crystal & case & theory & remark & result \\
\hline
thermal ALD of CuAl2 on Al/Cu-terminated θ-CuAl2(101) from Cu(acac)2, then Al(CH3)2Cl, then H2 & doses: 10 Pa for 2 s then 100 Pa for 10 s then 100 Pa for 10 s, with 5 s purges, acac: acetylacetonate & a mean-field microkinetic model on rev-vdW-DF2 (worse than guessing on published processes) & this model missed its lab check; growth from the precursor alone may be false; the precursor already loosens a ligand as it lands; the model has no sink for the precursor's carbon, so any that stays limits growth; saturation is unsure, as dense layers rebuild the surface; no growth of CuAl2, with solid Al2O3 favoured; that may be false, as this functional puts deposition too far uphill & net growth per cycle (GPC) of Al at 100 °C -0.0085 atoms/nm²; net growth per cycle (GPC) of Cu at 100 °C 0.00 atoms/nm² \\
thermal ALD of RuAl on Al/Ru-terminated RuAl(110) from Ru(dmbd)(CO)3, then AlH(CH3)2 & doses: 10 Pa for 2 s then 100 Pa for 10 s, with 5 s purges, dmbd: 2,3-dimethylbutadiene & a mean-field microkinetic model on r2SCAN+rVV10//rev-vdW-DF2 (worse than guessing on published processes) & this model missed its lab check; the model has no sink for the precursor's carbon, so any that stays limits growth; the slab's lower magnetic state isn't used; the cycles deposit an excess of the co-reactant's metal, with solid C favoured; the co-reactant alone keeps depositing its own metal & net growth per cycle (GPC) of Al at 300 °C 200 atoms/nm²; net growth per cycle (GPC) of Ru at 300 °C 0.00 atoms/nm²; net growth per cycle (GPC) of Al at 400 °C 4500 atoms/nm²; net growth per cycle (GPC) of Ru at 400 °C 0.00 atoms/nm² \\
thermal ALD of CuAl on Al/Cu-terminated η2-CuAl(001) (axes b < c < a) from Cu(acac)2, then Al(C2H5)3 & doses: 10 Pa for 2 s then 100 Pa for 10 s, with 5 s purges, acac: acetylacetonate & a mean-field microkinetic model on optB88-vdW//rev-vdW-DF2 (worse than guessing on published processes) & this model missed its lab check; growth from the precursor alone may be false; the precursor already loosens a ligand as it lands; the model has no sink for the precursor's carbon, so any that stays limits growth; saturation is unsure, as dense layers rebuild the surface; no growth of CuAl, with solid Al2O3 favoured; that may be false, as this functional puts deposition too far uphill; the co-reactant alone keeps depositing its own metal & net growth per cycle (GPC) of Al at 200 °C 0.00 atoms/nm²; net growth per cycle (GPC) of Cu at 200 °C 0.00 atoms/nm² \\
NiAl-on-NiAl(100) thermal ALD (Al-terminated starting surface, NiCl₂ pulse, then Al(CH₃)₃ pulse, then H₂ pulse) & doses: 10 Pa for 2 s then 100 Pa for 10 s then 100 Pa for 10 s, with 5 s purges & a mean-field microkinetic model on rev-vdW-DF2 (worse than guessing on published processes) & this model missed its lab check; growth may be false or begin too cold, as the functionals may put it too far downhill; growth from the precursor alone may be false; saturation is unsure, as dense layers rebuild the surface; unlimited, CVD-like growth from an endless supply of gas, off the film's composition, with solid C favoured & net growth per cycle (GPC) of Al at 400 °C 2.6 atoms/nm²; net growth per cycle (GPC) of Ni at 400 °C 4.8 atoms/nm² \\